We ran DFT-PBEsol on the Al_V defect in rutile vanadium(IV) oxide (space group P42/mnm, tetragonal) (1 in 8) and found that its lattice constant a is 4.514 Å, its lattice constant c is 2.810 Å, its mean distance from the doped site to its 6 nearest neighbours is 1.902 Å and its change in volume per atom is -1.018 %.
When HfZrH4 (space group Imma, orthorhombic) is calculated with DFT-r2SCAN, the lattice constant a is 6.454 Å, the lattice constant b is 10.26 Å and the lattice constant c is 6.457 Å.